Simulation summary

r²SCAN gives GaN (Pbam) a magnetic moment of 0.00 μ_B/atom.
r²SCAN gives Ti₂NiGe₂ (Immm) a volumetric mass density of 6.72 g/cm3, a signed distance to the hull of all other phases (positive above) of 151 meV atom⁻¹, an E_coh of 4.92 eV atom⁻¹ and a density of states at the Fermi level of 0.93 per eV per atom.
r²SCAN+U predicts that Cu₄SiO₆ (I-42d) has an elastic shear modulus of 30 GPa and a modulus of elasticity in tension of 83 GPa.
r²SCAN predicts that MnZrNbN₂ (P4/nmm) has a K0 of 217 GPa.
r²SCAN+rVV10 predicts that TaIr (Cmcm) has a volumetric mass density of 19.06 g/cm3, an E_coh of 8.61 eV atom⁻¹ and a density of states at the Fermi level of 0.513 per eV per atom.
HSE06 predicts that Ge₃MoO₈ (C2/m) has a computed bandgap energy of 1.91 eV.
r²SCAN+rVV10 gives the Cs₁₀Rb₂TiPb₅Sn₃S₄(110) surface (P-1) an ionization energy of 2.22 eV.
r²SCAN gives Ti3CrO (Pm-3m) a largest atomic magnetic moment of 3.23 μB, a saturation magnetic polarisation Js of 0.37 T, an abs(P(EF)) of 35 % and an energy by which FM order is favored over the best competing order of 33 meV per magnetic atom.